At the rVV10 level, KPN2 (space group Fd-3m) (remark: doubtful) shows a harmonic average of the effective mass of holes over crystal directions of 0.749 mₑ.
According to r2SCAN+D4, CdSbO2Cl (space group P2_1/m) has a harmonic average of the effective mass of holes over crystal directions of 1.168 mₑ.
According to PBEsol, Mg2Cd2ZnSe5 (space group I-4m2) has a harmonic average of the effective mass of holes over crystal directions of 0.322 mₑ, a shear modulus (VRH average) of 16.78 GPa, a VRH-averaged elastic modulus E of 45.46 GPa, an elastic stiffness c11 of 80.16 GPa and an elastic stiffness c12 of 30.55 GPa.
According to r2SCAN+D3(BJ), BaSr3Mg2P4 (space group Cm) has a harmonic average of the effective mass of holes over crystal directions of 0.605 mₑ.